First-principles data

rutile TiO2 with 2 Hf for Ti in 8 formula units, one quasi-random cell, stress-free, space group P1, the ideal rutile cell's axes a ≤ b, single domain at 0 K and fixed strain by GGA-PBEsol (remark: the same calculation in r2SCAN+rVV10 missed its lab check; the cell is polar, so this may be a frozen ferroelectric's response; undoped rutile TiO2 comes out much too soft) => secant permittivity along c between ±1 MV/cm 102, field-induced polarisation along c at 1 MV/cm, stiffer sense 8.76 μC/cm², charged energy density at 1 MV/cm along c, in the less polarisable sense 4.36 J/cm³, induced dipole moment per unit volume at 1 MV/cm along +c or −c, whichever is dielectrically softer 9.07 μC/cm², c-axis energy storage density (ESD) at 1 MV/cm for the softer polarity 4.59 J/cm³
perovskite SrTiO3:Zr (4 Zr_Ti per 8 f.u.), one quasi-random cell, stress-free, space group Cc, pseudocubic axes a ≤ b ≤ c, single domain at 0 K and fixed strain by GGA-PBEsol (remark: the same calculation in r2SCAN+rVV10 missed its lab check; seems to include a switch that may be irreversible; the cell is polar, so this may be a frozen ferroelectric's response; omits the quantum motion that keeps real SrTiO3 non-polar) => effective dielectric constant along the a axis over a ±1 MV/cm field range 175, dielectric polarisation induced along a by a 1 MV cm⁻¹ field in the lower-permittivity sense 5.48 μC/cm², stored energy density at 1 MV/cm along a (stiffer field polarity) 2.62 J/cm³, a-axis polarisation induced by a field of 1 MV/cm in the more polarisable sense 25.34 μC/cm², energy storage density (ESD) at 1 MV/cm in the softer of the ±a directions 8.27 J/cm³
perovskite modification of SrZrO3, (111) film at 0% biaxial strain, space group Pnma, pseudocubic axes a ≤ b ≤ c, single domain at 0 K and fixed strain by LDA (remark: not checked against measurements) => large-signal εr (E ⊥ film plane, ±1 MV/cm) 33.4, field-induced polarization perpendicular to the film at 1 MV/cm 2.86 μC/cm², stored energy density at an out-of-plane field of 1 MV/cm 1.44 J/cm³
rutile phase of TiO2, (111) film clamped to the lattice of MoO2, space group C2/c, the ideal rutile cell's axes a ≤ b, single domain at 0 K and fixed strain by LDA (remark: the same calculation in r2SCAN+rVV10 missed its lab check; undoped rutile TiO2 comes out much too soft) => large-signal εr (E ⊥ film plane, ±1 MV/cm) 101, field-induced polarization perpendicular to the film at 1 MV/cm 8.86 μC/cm², stored energy density at an out-of-plane field of 1 MV/cm 4.37 J/cm³
perovskite SrTiO3 with 4 Sr replaced by Y and 4 Ti by Al in a supercell of 8 formula units, 1 SQS cell, unstressed, sp. gr. P1, apc ≤ bpc ≤ cpc, monodomain, 0 K, const. strain by r²SCAN+rVV10 with PBEsol's Born charges and ε∞ (remark: this method missed its lab check; the cell is polar, so this may be a frozen ferroelectric's response; omits the quantum motion that keeps real SrTiO3 non-polar) => effective dielectric constant along the a axis over a ±1 MV/cm field range 49.0, dielectric polarisation induced along a by a 1 MV cm⁻¹ field in the lower-permittivity sense 4.23 μC/cm², stored energy density at 1 MV/cm along a (stiffer field polarity) 2.06 J/cm³, a-axis polarisation induced by a field of 1 MV/cm in the more polarisable sense 4.26 μC/cm², energy storage density (ESD) at 1 MV/cm in the softer of the ±a directions 2.08 J/cm³
12-formula-unit anatase TiO2 cell containing 2 Y_Ti and 1 oxygen vacancy (V_O), lowest-energy configuration found, relaxed to zero stress, space group P1, parent anatase axes with a ≤ b, single domain at 0 K and constant strain by GGA-PBEsol (remark: the same calculation in r2SCAN+rVV10 missed its lab check; the field probably drives it into or near another form; the cell is polar, so this may be a frozen ferroelectric's response) => effective dielectric constant along the a axis over a ±1 MV/cm field range 64.3, dielectric polarisation induced along a by a 1 MV cm⁻¹ field in the lower-permittivity sense 3.80 μC/cm², stored energy density at 1 MV/cm along a (stiffer field polarity) 1.83 J/cm³, a-axis polarisation induced by a field of 1 MV/cm in the more polarisable sense 7.42 μC/cm², energy storage density (ESD) at 1 MV/cm in the softer of the ±a directions 4.17 J/cm³
rutile phase of TiO2, film orientation: (001), strain: 25% of full match to RuO2, space group: P42/mnm, axes: ideal rutile cell with a ≤ b, single domain, temperature: 0 K, fixed strain by LDA (remark: the same calculation in r2SCAN+rVV10 missed its lab check; undoped rutile TiO2 comes out much too soft) => large-signal εr (E ⊥ film plane, ±1 MV/cm) 241, field-induced polarization perpendicular to the film at 1 MV/cm 21.26 μC/cm², stored energy density at an out-of-plane field of 1 MV/cm 9.83 J/cm³
perovskite modification of BaZrO3, (111) film biaxially strained by -2%, P-1 structure, pseudo-cubic cell with a ≤ b ≤ c, single domain, clamped at constant strain, 0 K by r²SCAN+rVV10 with PBEsol's Born charges and ε∞ (remark: not checked against measurements; its symmetry isn't settled) => large-signal εr (E ⊥ film plane, ±1 MV/cm) 44.6, field-induced polarization perpendicular to the film at 1 MV/cm 3.86 μC/cm², stored energy density at an out-of-plane field of 1 MV/cm 1.91 J/cm³